(110)-oriented monoclinic Zr4ZnIn surface in C2/m, 14.5 Å slab by HSE (remark: doubtful: it includes the strain energy of another functional's geometry) → specific surface energy 1.57 J/m2
(010)-oriented orthorhombic rubidium triiodide surface in Pnma, 13.1 Å slab by r²SCAN → specific surface energy 0.07 J/m2
(100)-oriented tetragonal MnCoNi2 surface in I4/mmm, 6.9 Å slab by r²SCAN (remark: doubtful: it includes the strain energy of another functional's geometry) → specific surface energy 2.10 J/m2
VSn2 in I4/mcm, (101) surface, 8.3 Å film by SevenNet-0 (machine-learned potential) → specific surface energy 0.71 J/m2
Mo4C3 in R3m, (11-20) surface, 7.5 Å film by HSE (remark: doubtful: it includes the strain energy of another functional's geometry) → specific surface energy 2.77 J/m2
(100)-oriented tetragonal ZrCoGe surface in P4/nmm, 3.8 Å slab by WC (remark: doubtful: it includes the strain energy of another functional's geometry) → specific surface energy 2.30 J/m2
(110)-oriented antifluorite magnesium germanide surface in Fm-3m, 13.5 Å slab by HISS (remark: doubtful: it includes the strain energy of another functional's geometry) → specific surface energy 0.86 J/m2
(10-10)-oriented trigonal Cu2Al surface in P-3m1, 7.1 Å slab by r2SCAN+D3(BJ)-ATM (remark: doubtful: the cells may differ in a second way, such as a distortion that only some of them made, so their differences needn't come from the stated change) → specific surface energy 1.81 J/m2
(10-11)-oriented trigonal sodium bismuthide surface in P-3c1, 10.3 Å slab by r2SCAN+D4 → specific surface energy 0.48 J/m2
(001)-oriented tetragonal Ti3Nb2 surface in I4/mmm, 14.5 Å slab by rev-vdW-DF2 (remark: doubtful: it includes the strain energy of another functional's geometry) → specific surface energy 1.84 J/m2
(110)-oriented full-Heusler ScPd2Sn surface, 6.9 Å slab by r2SCAN+SOC → specific surface energy 1.20 J/m2
V4SiSb2 in I4/mcm, (101) surface, 6.3 Å film by r²SCAN → specific surface energy 1.66 J/m2
(001)-oriented tetragonal Cs5HBr4 surface in I4/mmm, 17.6 Å slab by r²SCAN → specific surface energy 0.09 J/m2
(100)-oriented orthorhombic HfRuSi surface in Pnma, 6.4 Å slab by r²SCAN → specific surface energy 2.76 J/m2
ZnSnSbBi in R3m, (11-20) surface, 6.8 Å film by r²SCAN → specific surface energy 0.44 J/m2
(11-20)-oriented rhombohedral AgInSeTe surface in R3m, 6.7 Å slab by r²SCAN → specific surface energy 0.22 J/m2
MgNi6Ga8 in R-3, (10-11) surface, 11.2 Å film by HSE (remark: doubtful: it includes the strain energy of another functional's geometry) → specific surface energy 1.68 J/m2
(110)-oriented tetragonal Cs4TlCl5 surface in I4, 15.1 Å slab by r2SCAN+SOC (remark: doubtful: it includes the strain energy of another functional's geometry) → specific surface energy 0.17 J/m2
Ba2CdZnO2S2 in P3m1, (11-20) surface, 10.2 Å film by PBEsol+D3(BJ) (remark: doubtful: it includes the strain energy of another functional's geometry) → specific surface energy 0.87 J/m2
(110)-oriented tetragonal Co3Pt4Cu surface in P4/mmm, 7.6 Å slab by EAM (force field) → specific surface energy 2.53 J/m2
(111)-oriented cubic Rb2RuI6 surface in Fm-3m, 6.4 Å slab by HSE (remark: doubtful: it includes the strain energy of another functional's geometry) → specific surface energy 0.04 J/m2
(010)-oriented orthorhombic TiRh surface in Cmcm, 9.3 Å slab by LDA (VWN) (remark: doubtful: it includes the strain energy of another functional's geometry) → specific surface energy 1.98 J/m2
SrCa5Zn4 in P4/mmm, (110) surface, 5.2 Å film by HSE (remark: doubtful: it includes the strain energy of another functional's geometry) → specific surface energy 0.53 J/m2
(100)-oriented tetragonal AuAsO4 surface in I-4, 15.1 Å slab by HSE → specific surface energy 0.35 J/m2
(101)-oriented tetragonal lithia surface in P4_2/mnm, 12.4 Å slab by LDA (remark: doubtful: it includes the strain energy of another functional's geometry) → specific surface energy 0.97 J/m2
(100)-oriented tetragonal Cr3Rh4 surface in I4/mmm, 5.3 Å slab by GGA-PBEsol (remark: doubtful: the cells may differ in a second way, such as a distortion that only some of them made, so their differences needn't come from the stated change) → specific surface energy 2.82 J/m2
(10-10)-oriented trigonal Ir5Pd surface in P-3m1, 4.7 Å slab by BLYP (remark: doubtful: it includes the strain energy of another functional's geometry) → specific surface energy 2.10 J/m2
(001)-oriented orthorhombic perovskite barium hafnium sulfide surface, 13.8 Å slab by GGA-PBEsol → specific surface energy 0.66 J/m2
(101)-oriented tetragonal Sr3Ga2O6 surface in I4/mmm, 11.3 Å slab by SevenNet-l3i5 (machine-learned potential) → specific surface energy 0.72 J/m2
(100)-oriented tetragonal YCo2Si2 surface in I4/mmm, 11.5 Å slab by HISS (remark: doubtful: it includes the strain energy of another functional's geometry) → specific surface energy 2.67 J/m2
(001)-oriented tetragonal RuGeSi surface in P4/nmm, 16.1 Å slab by GGA-PBEsol → specific surface energy 1.21 J/m2
(001)-oriented tetragonal Ag4Cu surface in P4/nmm, 19.1 Å slab by GGA-PBEsol → specific surface energy 1.09 J/m2